With DFT-PBEsol, we obtain for Ag2P2S7 (C2/m) a density of states within about 0.4 eV of the Fermi level of 0.508 states/eV per atom. Calculations on Co2Fe6MnNi (No. 107) (I4mm order with 71% unlike pairs) with DFT-PBEsol yield a density of states within about 0.4 eV of the Fermi level of 1.083 states/eV per atom, a spin polarisation near the Fermi level of -18.22 %, a largest spin moment on one atom of 2.720 μB and an energy relative to the P4mm order with 0% unlike pairs of 4.718 meV/atom. Calculations on Cu2SnTe3 (No. 36) (-1% biaxial strain in the (001) plane) with DFT-r2SCAN yield a density of states within about 0.4 eV of the Fermi level of 0.242 states/eV per atom, an energy relative to the unstrained cell of 2.187 meV/atom and a mean in-plane stress, positive in tension of -1.091 GPa. Calculations on AuCrPt6 (No. 123) (spins ferromagnetic) with WC yield a density of states within about 0.4 eV of the Fermi level of 1.157 states/eV per atom, a spin polarisation near the Fermi level of 30.44 % and a largest spin moment on one atom of 2.591 μB. Calculations on HfSn2PtTe8 (P2/m) with SCAN+rVV10 yield a density of states within about 0.4 eV of the Fermi level of 0.378 states/eV per atom. With DFT-PBEsol, we obtain for ordered CdBe3S2.5Te1.5 (No. 156) a density of states within about 0.4 eV of the Fermi level of 0.083 states/eV per atom. Calculations on TaTe2 (P63/mmc) with rev-vdW-DF2 yield a density of states within about 0.4 eV of the Fermi level of 0.620 states/eV per atom. Calculations on CoNiSi (Pnma) (at 5 GPa) with vdW-DF-C09 yield a density of states within about 0.4 eV of the Fermi level of 0.768 states/eV per atom. With DFT (LDA), we obtain for CrN2W (No. 8) (-2.25% biaxial strain in the (001) plane) a density of states within about 0.4 eV of the Fermi level of 0.625 states/eV per atom and a largest spin moment on one atom of 1.222 μB. With DFT-PBEsol, we obtain for In4B3N2As5 (R3m) a density of states within about 0.4 eV of the Fermi level of 0.313 states/eV per atom. With DFT-r2SCAN, we obtain for CoSe8V4 (No. 12) (on the lattice of Ti4CoSe8) a density of states within about 0.4 eV of the Fermi level of 0.479 states/eV per atom, a spin polarisation near the Fermi level of 66.99 % and a largest spin moment on one atom of 1.695 μB. With PBEsol+SOC, we obtain for Au3Cr (No. 139) a density of states within about 0.4 eV of the Fermi level of 0.348 states/eV per atom, a largest spin moment on one atom of 3.474 μB and a largest orbital moment on one atom, in size of 0.040 μB. Calculations on ordered TiTaSe3.5Te0.5 (No. 6) (-3% biaxial strain in the (001) plane) with HSE06+D3(BJ) yield a density of states within about 0.4 eV of the Fermi level of 0.308 states/eV per atom. Calculations on Co6Ge4Pd (No. 156) with vdW-DF2 yield a density of states within about 0.4 eV of the Fermi level of 1.010 states/eV per atom, a spin polarisation near the Fermi level of -36.03 % and a largest spin moment on one atom of 1.326 μB. With DFT (LDA), we obtain for C7Si5 (No. 6) a density of states within about 0.4 eV of the Fermi level of 0.153 states/eV per atom. Calculations on Fe4Mo3NbTi4 (No. 10) with DFT-r2SCAN yield a density of states within about 0.4 eV of the Fermi level of 0.964 states/eV per atom. With DFT-HSE06, we obtain for GeIrTa (No. 129) a density of states within about 0.4 eV of the Fermi level of 0.218 states/eV per atom. With DFT (LDA), we obtain for Al6N2P3Sb (No. 6) a density of states within about 0.4 eV of the Fermi level of 0.091 states/eV per atom. With DFT-r2SCAN, we obtain for TaCoIrAl5 (P2) (P2 order) a density of states within about 0.4 eV of the Fermi level of 0.480 states/eV per atom and an energy relative to the Pmm2 order of 44.09 meV/atom. With DFT-HSE06, we obtain for Hf3Ru2Ni (P4/mmm) a density of states within about 0.4 eV of the Fermi level of 0.500 states/eV per atom. With DFT-HSE06, we obtain for CHf4O (No. 25) a density of states within about 0.4 eV of the Fermi level of 0.328 states/eV per atom. With DFT-PBEsol, we obtain for Al2GeMn (No. 63) (no spin) (remark: doubtful: the average over energy may be far from the value at the Fermi level itself, and can even change the other way) a density of states within about 0.4 eV of the Fermi level of 0.591 states/eV per atom. With DFT-r2SCAN, we obtain for As6Ba3Ir3NiRu2 (No. 22) a density of states within about 0.4 eV of the Fermi level of 0.544 states/eV per atom. Calculations on Ta2Ru3CrN6 (C2/m) with DFT-PBEsol yield a density of states within about 0.4 eV of the Fermi level of 0.752 states/eV per atom. Calculations on CoZn2 (No. 12) with DFT-r2SCAN yield a density of states within about 0.4 eV of the Fermi level of 0.650 states/eV per atom. With r²SCAN+rVV10, we obtain for MoSnTe4 (No. 36) a density of states within about 0.4 eV of the Fermi level of 0.387 states/eV per atom, a spin polarisation near the Fermi level of 2.56 % and a largest spin moment on one atom of 1.078 μB. Calculations on Au2Ni3PdTa2 (No. 24) with r²SCAN+rVV10 yield a density of states within about 0.4 eV of the Fermi level of 0.633 states/eV per atom. With DFT-PBEsol, we obtain for MgScRhPt (P42/mmc) a density of states within about 0.4 eV of the Fermi level of 0.293 states/eV per atom. With SOGGA11, we obtain for CoO8Sr4Ti (No. 65) (at 12 GPa) a density of states within about 0.4 eV of the Fermi level of 0.332 states/eV per atom, a spin polarisation near the Fermi level of -65.37 % and a largest spin moment on one atom of 0.699 μB. With MS1, we obtain for In5Ga2As2Sb5 (R3m) a density of states within about 0.4 eV of the Fermi level of 0.060 states/eV per atom. With DFT-r2SCAN, we obtain for HfNbS4 (No. 164) (on the lattice of HfNbSe4) a density of states within about 0.4 eV of the Fermi level of 0.384 states/eV per atom. With BLYP, we obtain for Co2FeRh (No. 62) a density of states within about 0.4 eV of the Fermi level of 1.569 states/eV per atom, a spin polarisation near the Fermi level of -0.92 % and a largest spin moment on one atom of 2.434 μB.